First-principles data

When an O atom (bonded to 3 In and 1 Zn; 3.12 Å from the defect) (the lower in coupling of 2 such) at an O vacancy holding one H (charge -1; as H on metal; the missing O was bonded to 2 In and 2 Zn; nearest metals Zn at 1.8 Å, Zn at 1.9 Å, In at 2.1 Å, In at 2.6 Å and Zn at 3.7 Å) in amorphous In-Ga-Zn oxide (In:Ga:Zn = 3:1:1) is calculated with r²SCAN (remark: such values missed their lab check; a learned potential made the glass; it may ionize in a larger cell; metals trap two of the electrons, and in HSE06 such forms are almost never as stable as charge +1), the quadrupole coupling C_Q of ¹⁷O is -0.95 MHz and the field-gradient asymmetry η is 0.74.
When an O atom (bonded to 3 Ga; 2.99 Å from the defect) at an O vacancy (charge 0; the missing O was bonded to 3 Ga; nearest metals Ga at 1.4 Å, Ga at 1.5 Å, Ga at 2.8 Å, Ga at 3.4 Å and Ga at 3.6 Å) in amorphous Ga-Zn oxide (Ga:Zn = 2:1) is calculated with HSE06 on r2SCAN geometries (remark: such values missed their lab check; a learned potential made the glass; includes a lasting rearrangement of the glass), the quadrupole coupling C_Q of ¹⁷O is 6.76 MHz.
When an O atom (bonded to 3 In and 1 Ga; 3.58 Å from the defect) at interstitial H (charge -1; as a hydroxyl; nearest metals Ga at 2.3 Å, In at 2.4 Å, In at 2.5 Å, In at 2.7 Å and In at 2.8 Å) in amorphous ternary oxide containing indium and gallium in a mole ratio of 2 to 1 is calculated with LAK on r2SCAN geometries (remark: such values missed their lab check; a learned potential made the glass; it may ionize in a larger cell; metals trap two of the electrons, and in HSE06 such forms are almost never as stable as charge +1), the quadrupole coupling C_Q of ¹⁷O is 2.84 MHz.
We ran HSE06 on r2SCAN geometries on an O atom (bonded to 2 Ga and 1 Zn; 3.59 Å from the defect) at interstitial H (charge -1; as a hydroxyl; nearest metals Ga at 2.4 Å, Ga at 2.7 Å, Ga at 2.7 Å, In at 2.7 Å and In at 2.8 Å) in amorphous mixed oxide of indium, gallium and zinc in the atomic proportions 1:3:2 (remark: such values missed their lab check; a learned potential made the glass; metals trap two of the electrons, and in HSE06 such forms are almost never as stable as charge +1) and found that its quadrupole coupling C_Q of ¹⁷O is 5.43 MHz.
When an O atom (bonded to 3 Ga; 2.48 Å from the defect) at interstitial H (charge -1; as H on metal; nearest metals Zn at 1.6 Å, Ga at 1.8 Å, Ga at 2.7 Å, Ga at 2.8 Å and Ga at 2.8 Å) in amorphous Ga-Zn oxide (Ga:Zn = 5:1) is calculated with HSE06 on r2SCAN geometries (remark: such values missed their lab check; a learned potential made the glass; usually not the lowest form at this charge), the quadrupole coupling C_Q of ¹⁷O is 6.78 MHz.
When an O atom (bonded to 4 Zn; 3.53 Å from the defect) at an O vacancy holding two H (charge +2; as one H on metal and a hydroxyl; the missing O was bonded to 1 Ga and 3 Zn; nearest metals Ga at 1.8 Å, Zn at 1.9 Å, Zn at 2.5 Å, Ga at 3.2 Å and Zn at 3.2 Å) in amorphous ternary oxide containing gallium and zinc in a mole ratio of 1 to 5 is calculated with r²SCAN (remark: such values missed their lab check; a learned potential made the glass), the quadrupole coupling C_Q of ¹⁷O is 2.22 MHz and the field-gradient asymmetry η is 0.28.
We ran LAK on r2SCAN geometries on an O atom (bonded to 2 Ga and 1 Zn at 1.80 to 2.14 Å) in amorphous In-Ga-Zn oxide (In:Ga:Zn = 2:3:1) (defect-free, quenched sample 7) (remark: such values missed their lab check; a learned potential made the glass) and found that its quadrupole coupling C_Q of ¹⁷O is -3.42 MHz.
We ran LAK on r2SCAN geometries on an O atom (bonded to 4 In at 2.14 to 2.28 Å) in amorphous mixed oxide of indium, gallium and zinc in the atomic proportions 10:1:1 (defect-free, quenched sample 6) (remark: such values missed their lab check; a learned potential made the glass) and found that its quadrupole coupling C_Q of ¹⁷O is 3.23 MHz.
When an O atom (bonded to 1 In and 2 Ga; 2.74 Å from the defect) at an O vacancy holding one H (charge +1; as H on metal; the missing O was bonded to 2 In and 2 Ga; nearest metals Ga at 1.8 Å, Ga at 2.1 Å, In at 2.5 Å, In at 2.6 Å and In at 3.6 Å) in amorphous mixed oxide of indium, gallium and zinc in the atomic proportions 3:2:1 is calculated with r²SCAN (remark: such values missed their lab check; a learned potential made the glass), the quadrupole coupling C_Q of ¹⁷O is 5.08 MHz and the field-gradient asymmetry η is 0.34.
We ran LAK on r2SCAN geometries on an O atom (bonded to 3 In; 3.54 Å from the defect) at an O vacancy (charge +2; the missing O was bonded to 4 In; nearest metals In at 2.3 Å, In at 2.7 Å, In at 2.7 Å, In at 2.8 Å and In at 3.4 Å) in amorphous ternary oxide containing indium and zinc in a mole ratio of 5 to 1 (remark: such values missed their lab check; a learned potential made the glass) and found that its quadrupole coupling C_Q of ¹⁷O is 3.87 MHz.
When an O atom (bonded to 2 In and 2 Zn; 3.58 Å from the defect) at interstitial H (charge -1; as a hydroxyl; nearest metals Zn at 2.7 Å, In at 2.7 Å, Zn at 2.8 Å, Zn at 3.1 Å and Zn at 3.1 Å) in amorphous In-Zn oxide (In:Zn = 1:2) is calculated with LAK on r2SCAN geometries (remark: such values missed their lab check; a learned potential made the glass; it may ionize in a larger cell; metals trap two of the electrons, and in HSE06 such forms are almost never as stable as charge +1; includes a lasting rearrangement of the glass), the quadrupole coupling C_Q of ¹⁷O is 3.22 MHz.
When an O atom (bonded to 1 In and 2 Ga; 2.74 Å from the defect) at an O vacancy with one H 2.2 Å away (charge -1; as H on metal; the missing O was bonded to 2 In and 2 Ga; the metals nearest to the vacant site are In at 1.5 Å, Zn at 1.7 Å, In at 2.3 Å, Ga at 2.8 Å and Ga at 3.7 Å) in amorphous mixed oxide of indium, gallium and zinc in the atomic proportions 4:2:3 is calculated with LAK on r2SCAN geometries (remark: such values missed their lab check; a learned potential made the glass; metals trap two of the electrons, and in HSE06 such forms are almost never as stable as charge +1), the quadrupole coupling C_Q of ¹⁷O is 4.94 MHz.
When an O atom (bonded to 3 In at 2.09 to 2.13 Å) in amorphous mixed oxide of indium, gallium and zinc in the atomic proportions 5:1:6 (defect-free, quenched sample 6) is calculated with LAK on r2SCAN geometries (remark: such values missed their lab check; a learned potential made the glass), the quadrupole coupling C_Q of ¹⁷O is 3.77 MHz.
When an O atom (bonded to 2 In, 1 Ga and 1 Zn; 3.91 Å from the defect) at interstitial H (charge +1; as a hydroxyl; nearest metals In at 2.6 Å, Zn at 2.7 Å, In at 2.7 Å, Ga at 2.7 Å and In at 3.0 Å) in amorphous mixed oxide of indium, gallium and zinc in the atomic proportions 2:1:2 is calculated with HSE06 on r2SCAN geometries (remark: such values missed their lab check; a learned potential made the glass), the quadrupole coupling C_Q of ¹⁷O is -2.97 MHz.
When an O atom (bonded to 1 In and 2 Ga at 1.82 to 2.11 Å) in amorphous In-Ga oxide (In:Ga = 1:2) (defect-free, quenched sample 7) is calculated with LAK on r2SCAN geometries (remark: such values missed their lab check; a learned potential made the glass), the quadrupole coupling C_Q of ¹⁷O is 5.64 MHz.
When an O atom (bonded to 2 In, 1 Ga and 1 Zn at 1.88 to 2.40 Å) in amorphous In-Ga-Zn oxide (In:Ga:Zn = 2:1:3) (defect-free, quenched sample 7) is calculated with r2SCAN with semicore states (remark: such values missed their lab check; a learned potential made the glass; the sign means little, as η is near 1), the quadrupole coupling C_Q of ¹⁷O is 3.48 MHz.
When an O atom (bonded to 1 Ga and 3 Zn at 1.82 to 2.11 Å) in amorphous ternary oxide containing gallium and zinc in a mole ratio of 1 to 2 (defect-free, quenched sample 3) is calculated with LAK on r2SCAN geometries (remark: such values missed their lab check; a learned potential made the glass), the quadrupole coupling C_Q of ¹⁷O is -1.98 MHz.
We ran r²SCAN on an O atom (bonded to 1 In and 2 Ga; 2.76 Å from the defect) at an O vacancy holding one H (charge +1; as H on metal; the missing O was bonded to 1 In and 2 Ga; nearest metals Ga at 1.6 Å, In at 2.3 Å, Ga at 2.7 Å, Ga at 2.9 Å and Ga at 3.2 Å) in amorphous In-Ga oxide (In:Ga = 1:5) (remark: such values missed their lab check; a learned potential made the glass; includes a lasting rearrangement of the glass) and found that its quadrupole coupling C_Q of ¹⁷O is -4.79 MHz and its field-gradient asymmetry η is 0.72.
We ran HSE06 on r2SCAN geometries on an O atom (bonded to 4 Zn; 2.97 Å from the defect) at an O vacancy holding one H (charge -1; as H on metal; the missing O was bonded to 1 In and 3 Zn; nearest metals Zn at 1.8 Å, Zn at 2.0 Å, Zn at 2.2 Å, In at 2.7 Å and Zn at 3.0 Å) in amorphous In-Zn oxide (In:Zn = 1:5) (remark: such values missed their lab check; a learned potential made the glass; it may ionize in a larger cell; metals trap two of the electrons, and in HSE06 such forms are almost never as stable as charge +1; includes a lasting rearrangement of the glass) and found that its quadrupole coupling C_Q of ¹⁷O is 3.48 MHz.
We ran HSE06 on r2SCAN geometries on an O atom (bonded to 3 Zn; to 1 In and 3 Zn without the defect; 2.67 Å from the defect) at interstitial H (charge -1; as a hydroxyl; nearest metals Zn at 2.5 Å, Zn at 2.5 Å, In at 2.7 Å, Zn at 2.7 Å and Zn at 2.8 Å) in amorphous mixed oxide of indium, gallium and zinc in the atomic proportions 1:1:4 (remark: such values missed their lab check; a learned potential made the glass; metals trap two of the electrons, and in HSE06 such forms are almost never as stable as charge +1; includes a lasting rearrangement of the glass) and found that its quadrupole coupling C_Q of ¹⁷O is 3.30 MHz.
We ran LAK on r2SCAN geometries on an O atom (bonded to 2 Ga and 1 Zn; 1.63 Å from the defect) at an O vacancy holding two H (charge +2; as one H on metal and a hydroxyl; the missing O was bonded to 3 Ga and 1 Zn; nearest metals Ga at 1.8 Å, Ga at 2.0 Å, Ga at 2.4 Å, Zn at 2.7 Å and Ga at 3.5 Å) in amorphous mixed oxide of indium, gallium and zinc in the atomic proportions 1:4:1 (remark: such values missed their lab check; a learned potential made the glass) and found that its quadrupole coupling C_Q of ¹⁷O is 4.01 MHz.
When an O atom (bonded to 4 In; 3.40 Å from the defect) at interstitial H (charge +1; as a hydroxyl; nearest metals Ga at 2.7 Å, In at 2.7 Å, In at 2.8 Å, In at 2.9 Å and In at 3.0 Å) in amorphous mixed oxide of indium, gallium and zinc in the atomic proportions 4:1:1 is calculated with LAK on r2SCAN geometries (remark: such values missed their lab check; a learned potential made the glass; includes a lasting rearrangement of the glass), the quadrupole coupling C_Q of ¹⁷O is 2.77 MHz.
We ran r²SCAN on an O atom (bonded to 2 In and 2 Zn; 3.52 Å from the defect) at an O vacancy holding two H (charge +2; as one H on metal and a hydroxyl; the missing O was bonded to 4 In; nearest metals In at 2.1 Å, In at 2.3 Å, In at 2.3 Å, In at 2.6 Å and Ga at 3.5 Å) in amorphous mixed oxide of indium, gallium and zinc in the atomic proportions 3:1:2 (remark: such values missed their lab check; a learned potential made the glass) and found that its quadrupole coupling C_Q of ¹⁷O is 1.34 MHz and its field-gradient asymmetry η is 0.81.
We ran r²SCAN on an O atom (neighbours Ga at 1.85 Å (which has 5 O), Ga at 1.89 Å (5 O), Ga at 1.97 Å (4 O); 2.64 Å from the defect) at interstitial H (charge -1; as H on metal; nearest metals Ga at 1.6 Å, Ga at 2.5 Å, Ga at 3.0 Å, Ga at 3.2 Å and Ga at 3.3 Å) in glassy Ga₂O₃ (remark: such values missed their lab check; a learned potential made the glass; usually not the lowest form at this charge; includes a lasting rearrangement of the glass) and found that its quadrupole coupling C_Q of ¹⁷O is 5.07 MHz and its field-gradient asymmetry η is 0.03.